## CoPd₃Ge₂Si₂ (Pm)
DFT (PBEsol) results
volumetric mass density: 8.393 g/cm³
average nearest-neighbor distance: 2.391 angstrom
a-axis lattice constant: 5.612 angstrom
lattice parameter b: 3.360 angstrom
cell length c: 6.082 angstrom
cell angle beta (conventional cell): 90.52 degrees

## manganese (Mn) (Fm3̄m), initial space group Fmmm, No. 69
DFT (PBEsol) results
volumetric mass density: 8.809 g/cm³
average nearest-neighbor distance: 2.447 angstrom
a-axis lattice constant: 3.460 angstrom
minimum pair distance r_min around Mn sites: 2.447 angstrom
lab value: Mn (I-43m): density = 7.32 g/cm³

## potassium hexafluoronickelate(IV) (K₂NiF₆) (Fm3̄m)
DFT (PBE) results
volumetric mass density: 2.942 g/cm³
average nearest-neighbor distance: 2.061 angstrom
a-axis lattice constant: 8.274 angstrom
average nearest-neighbor distance at the 12-coordinate K site: 2.937 angstrom
lab value: a = 8.11 Å (cubic)

## Na₂Al₂SiSn (P4mm)
DFT (PBE) results
volumetric mass density: 2.928 g/cm³
average nearest-neighbor distance: 2.835 angstrom
a-axis lattice constant: 4.271 angstrom
cell length c: 7.673 angstrom
average nearest-neighbor distance at the 4-coordinate Sn site: 2.811 angstrom

## CdHgZnSe3 (Imm2)
DFT (PBEsol) results
volumetric mass density: 6.446 g/cm³
average nearest-neighbor distance: 2.551 angstrom
a-axis lattice constant: 4.198 angstrom
lattice parameter b: 4.204 angstrom
cell length c: 17.96 angstrom
average nearest-neighbor distance at the 4-coordinate Se site: 2.582 angstrom

## SnPb₃Ge₄ (P3m1)
DFT (PBE) results
volumetric mass density: 6.593 g/cm³
average nearest-neighbor distance: 2.720 angstrom
a-axis lattice constant: 4.500 angstrom
cell length c: 29.61 angstrom
average nearest-neighbor distance at the 4-coordinate Pb site: 2.784 angstrom

## SiSn (P3m1)
DFT (PBEsol) results
volumetric mass density: 4.554 g/cm³
average nearest-neighbor distance: 2.517 angstrom
a-axis lattice constant: 4.203 angstrom
cell length c: 10.50 angstrom
average nearest-neighbor distance at the 4-coordinate Sn site: 2.693 angstrom

## rock-salt InN (Fm-3m), -1.5% biaxial strain in the (001) plane
DFT (PBEsol) results
volumetric mass density: 8.653 g/cm³
average nearest-neighbor distance: 2.290 angstrom
shortest In nearest-neighbour distance: 2.290 angstrom
maximum distance from In to its first-shell neighbors: 2.357 angstrom
perpendicular strain ε_⊥ along the (001) normal: 1.361 %
lab value: unstrained InN (P63mc): density = 7 g/cm³

## ScAuP (P6̄2m)
DFT (PBEsol) results
volumetric mass density: 8.994 g/cm³
a-axis lattice constant: 6.699 angstrom
cell length c: 3.889 angstrom
average nearest-neighbor distance at the 12-coordinate Au site: 2.890 angstrom

## Ca₂Mg₃Si (R3̄m)
DFT (PBE) results
volumetric mass density: 2.011 g/cm³
average nearest-neighbor distance: 3.133 angstrom
a-axis lattice constant: 5.914 angstrom
cell length c: 14.81 angstrom
average nearest-neighbor distance at the 6-coordinate Mg site: 2.972 angstrom

## W2CrO9 (Cmmm)
DFT (PBEsol) results
volumetric mass density: 5.461 g/cm³
average nearest-neighbor distance: 1.850 angstrom
a-axis lattice constant: 7.381 angstrom
lattice parameter b: 12.35 angstrom
cell length c: 3.762 angstrom
average nearest-neighbor distance at the 6-coordinate Cr site: 1.823 angstrom

## B1 sodium hydride
DFT (PBEsol) results
volumetric mass density: 1.449 g/cm³
average nearest-neighbor distance: 2.396 angstrom
a-axis lattice constant: 4.791 angstrom
average nearest-neighbor distance at the 6-coordinate Na site: 2.396 angstrom
lab value: density = 1.39 g/cm³ (298 K), a = 4.88 Å (rock salt, X-ray diffraction)

## Sb₂InP₃ (P6̄m2)
DFT (PBE) results
volumetric mass density: 4.602 g/cm³
average nearest-neighbor distance: 2.688 angstrom
a-axis lattice constant: 4.656 angstrom
cell length c: 8.674 angstrom
average nearest-neighbor distance at the 5-coordinate In site: 2.720 angstrom

## lithium nickel oxide (LiNiO₂) (C2/m)
DFT (PBE) results
volumetric mass density: 4.694 g/cm³
average nearest-neighbor distance: 1.958 angstrom
a-axis lattice constant: 5.204 angstrom
lattice parameter b: 2.806 angstrom
cell length c: 5.120 angstrom
cell angle beta (conventional cell): 112.5 degrees
lab value: LiNiO2 (R-3m): density = 4.8 g/cm³

## BeIn2P2S (P-6m2)
r2SCAN meta-GGA results
volumetric mass density: 4.047 g/cm³
average nearest-neighbor distance: 2.339 angstrom
a-axis lattice constant: 4.029 angstrom
cell length c: 9.712 angstrom
average nearest-neighbor distance at the 6-coordinate In site: 2.748 angstrom

## SrRuN₂ (P4/nmm)
DFT (PBE) results
volumetric mass density: 6.165 g/cm³
average nearest-neighbor distance: 2.102 angstrom
a-axis lattice constant: 3.857 angstrom
cell length c: 7.847 angstrom
average nearest-neighbor distance at the 5-coordinate Ru site: 2.032 angstrom